[r²SCAN] La3Ca2Sb3O14 in R-3m: hole mass (in the ab plane) = 3.0 m_e, hole mass (along c) = 7.4 m_e
[r²SCAN] AcGeSbO6 in P-31c: hole mass (in the ab plane) = 2.3 m_e, hole mass (along c) = 3.9 m_e
[r²SCAN] Ca3Y3AgS8 in R-3m: hole mass (in the ab plane) = 0.93 m_e, hole mass (along c) = 1.4 m_e
[r²SCAN] Na2BO3H in Pnma: hole mass (along a) = 1.9 m_e, hole mass (along c) = 3.6 m_e, hole mass (along b) = 38 m_e
[r²SCAN] CdCu2GeTeS3 in Cm: hole mass (along b) = 0.34 m_e, hole mass (at 7° from the normal to the ab plane) = 1.1 m_e, hole mass (at 7° from a) = 5.1 m_e
[r2SCAN+U] orthorhombic lithium hexafluoroferrate: hole mass (along c) = 14 m_e, hole mass (along a) = 34 m_e
[r²SCAN] Nd3Si2S8I in C2/c: hole mass (at 14° from the normal to the bc plane) = 0.70 m_e, hole mass (at 14° from c) = 2.9 m_e, hole mass (along b) = 3.1 m_e
[r2SCAN+rVV10] magnesium mercury zinc selenide (MgHgZn2Se4) in I-42m: hole mass (in the ab plane) = 0.68 m_e, hole mass (along c) = 0.84 m_e
[r²SCAN] Ga2BaSiS6 in P1: hole mass (at 21° from [111]) = 1.1 m_e, hole mass (at 16° from [10−1]) = 3.5 m_e, hole mass (at 20° from [1−11]) = 4.2 m_e
[r²SCAN] Zn2SiF8 in C2/m: hole mass (along c) = 1.2 m_e, hole mass (along a) = 15 m_e
[r²SCAN] Ca2SiF8 in C2/m: hole mass (at 9° from the normal to the ab plane) = 3.4 m_e, hole mass (at 9° from a) = 14 m_e
[r²SCAN] potassium lithium magnesium sulfide (KLiMgS2) in I-4m2: hole mass (in the ab plane) = 1.8 m_e, hole mass (along c) = 0.88 m_e
[r²SCAN] Ge3SiO8 in P3221: hole mass (in the ab plane) = 29 m_e, hole mass (along c) = 6.8 m_e
[r2SCAN+U+rVV10] cesium potassium manganese iodide (CsKMnI4) in P2_1/m: hole mass (along b) = 0.64 m_e, hole mass (normal to the bc plane) = 6.7 m_e, hole mass (along c) = 12 m_e
[r²SCAN] Sr2MgSnO5 in Cmc21: hole mass (along c) = 2.5 m_e, hole mass (along b) = 4.6 m_e, hole mass (along a) = 6.2 m_e
[r²SCAN] LiSbS2 in R-3: hole mass (in the ab plane) = 1.1 m_e, hole mass (along c) = 0.87 m_e